Compound	Symmetry	Case	Method	Formation energy [eV]
tetragonal Sr$_2$CaCu$_2$	P4/mbm, tetragonal	neutral B at an interstitial site, 30-atom supercell, referenced to the pure elements	MACE-MPA-0 (machine-learned potential)	0.77